First-principles data

| crystal | space group | system | theory | r2SCAN+U+V max. site moment [μ_B] |
|---|---|---|---|---|
| LiCr2F6 | P1 | element: Cr | r2SCAN+U+V (U and V by linear response) | 3.19 |
| CrVCl4 | C2/c | element: V | r2SCAN+U+V (U and V by linear response) | 3.50 |
| Fe2P2O7 (ferrous pyrophosphate) | C2/m | element: Fe | r2SCAN+U+V (U and V by linear response) | 3.51 |